Compound	Case	Theory	Remark	Mixing energy relative to isostructural ZrSnTe4 and ZrSnS4 sheets [meV atom⁻¹]
SSnTe3Zr	2D slab	DFT (LDA)	doubtful: the cell and its end members may not have kept one structure	-38.81